1. monoclinic Ba$_{6}$GdKO$_{24}$Ti$_{6}$Zr$_{2}$ (space group Cm, #8): r²SCAN theoretical density 5.86 g/cm^3, decomposition energy (negative if stable) 24 meV per atom, cohesive energy 6.52 eV/atom
2. monoclinic CuO$_{13}$TaTi$_{5}$ (space group Cm, #8): HSE calculated minimum direct band gap 2.92 eV, bandgap calculated with spin–orbit coupling (SOC) 2.85 eV, theoretical density 4.35 g/cm^3, decomposition energy (negative if stable) 49 meV per atom
3. fergusonite GdNbO$_{4}$: r²SCAN maximum magnetic moment on an individual atom 6.88 Bohr magnetons, μ_0M_s 0.00 T, magnetic energy difference ΔE = E$_{other}$ − E$_{FM}$ (lowest-energy other order) -1 meV per magnetic atom
4. orthorhombic Ca$_{6}$O$_{8}$Zr (space group Cmc2$_{1}$, #36): r²SCAN theoretical density 3.68 g/cm^3, decomposition energy (negative if stable) 68 meV per atom, cohesive energy 6.01 eV/atom
5. rhombohedral Co$_{3}$Ta (space group R$\bar{3}$m, #166), $\mathrm{H_{i}}$ center: r²SCAN interstitial hydrogen binding energy 0.30 eV, change in cell volume induced by one extra hydrogen atom 1.1 Å³, change in total magnetic moment of the cell on adding one H atom -0.93 Bohr magnetons, net moment loss −ΔM on addition of one H atom 0.93 Bohr magnetons
6. orthorhombic Ca$_{3}$Pb$_{13}$Pd$_{4}$ (space group Pmma, #51): r²SCAN total magnetic moment per atom 0.0 μ_B/atom
7. CuHgBeAlTe4 (space group Pc): HSE calculated minimum direct band gap 1.86 eV, bandgap calculated with spin–orbit coupling (SOC) 1.58 eV
8. chalcopyrite AlLiTe$_{2}$(101), against: water: band alignment in G0W0 (on r2SCAN's bands) (remark: from the mean of two faces 0.9 eV apart; about 0.3 eV more on a face of like energy) quasiparticle ionisation energy (IE) from G_0W_0 6.60 eV, E$_{vac}$ − E$_{CBM}$ (G_0W_0) 2.86 eV, G0W0 driving force for oxygen evolution at pH 7 1.35 eV
9. trigonal Al$_{2}$PbS$_{3}$ (space group P$\bar{3}$m1, #164): r²SCAN E$_{form}$ -1.0 eV/atom
10. monoclinic Gd$_{4}$La$_{2}$O$_{9}$ (space group C2/m, #12): r²SCAN (remark: the magnetic order is undecided) maximum magnetic moment on an individual atom 6.86 Bohr magnetons, μ_0M_s 0.00 T, magnetic energy difference ΔE = E$_{other}$ − E$_{FM}$ (lowest-energy other order) -4 meV per magnetic atom
11. hexagonal Al$_{2}$F$_{9}$In$_{3}$ (space group P6$_{3}$/m, #176): r2SCAN+rVV10 E$_{form}$ -3.0 eV/atom
12. orthorhombic AsIn$_{3}$Se$_{3}$ (space group Pmn2$_{1}$, #31): r2SCAN+rVV10 E$_{b}$ (hydrogenic donor) 10.3 meV, a$_{B}$* of a hydrogen-like donor 57.7 Å, effective static dielectric constant seen by a point charge 12.2